Simulation summary

- vacant O site near the interface of the HfO2/SiO2 stack on the (110) face of Si, 1.6 Å into the amorphous SiO2 from interface 2, the first interface of SiO2 with HfO2, at a site bonded to 2 Si: r²SCAN (remark: one site in one model; shallow levels aren't counted) stable charge across the gap of Si 0.00 e
- an N dangling bond (backed by two Si) near the interface of Si2N2O on Si(001), 4.7 Å into the amorphous Si2N2O from interface 2: TASK (remark: one site in one model; shallow levels aren't counted) stable charge across the gap of Si -1 e
- SiO2 on (001) silicon (model 3), Si dangling bond (backed by three Si, a centre of the Pb family) with added OH near the interface, 0.9 Å from interface 1 on the Si side: r²SCAN (remark: one site in one model; shallow levels aren't counted; a lower structure may be missing; includes a wider rearrangement of the stack) stable charge across the gap of Si 0.00 e
- undercoordinated Si site (one dangling bond, three bonds to Si) occupied by P instead of Si near the interface between a film of HfO2 and its Si(001) substrate, top interface HfO2/Si(001), no. 1, 0.6 Å on the Si side: HSE06 (remark: one site in one model; shallow levels aren't counted) stable charge across the gap of Si 0.00 e
- N DB (two Si backbonds) + H near the Si4O5N2/Si(001) interface, 4.5 Å into the a-Si4O5N2 from interface 2: r²SCAN (remark: one site in one model; shallow levels aren't counted; a lower structure may be missing) stable charge across the gap of Si 0.00 e
- N DB (two Si backbonds) + F near the Si3N4/Si(001) interface, 0.6 Å into the a-Si3N4 from interface 2: HSE06 (remark: one site in one model; shallow levels aren't counted; a lower structure may be missing) stable charge across the gap of Si 0.00 e
- interstitial H near the interfaces of the Si(001)/SiO2/Hf0.5Zr0.5O2 stack, 4.8 Å into the amorphous Hf0.5Zr0.5O2 from interface 2, the first interface of SiO2 with Hf0.5Zr0.5O2, bonded to 1 O at charge +1, bonded to 1 Hf + 2 Zr at charge -1: r²SCAN (remark: one site in one model; shallow levels aren't counted) stable charge across the gap of Si -1 e
- an O vacancy near the interface of ZrO2/SiO2 on Si(001), 2.2 Å into the amorphous SiO2 from interface 1, the upper (001) face of Si against SiO2, at a site bonded to 2 Si: HISS (remark: one site in one model; shallow levels aren't counted) stable charge across the gap of Si 0.00 e
- dangling bond on a Si atom back-bonded to three Si atoms, with F added, near the interface between Al2O3 and Si(001), 0.6 Å deep in Si, interface 2, bottom Si(001)/Al2O3 interface: HISS (remark: one site in one model; shallow levels aren't counted; a lower structure may be missing) stable charge across the gap of Si 0.00 e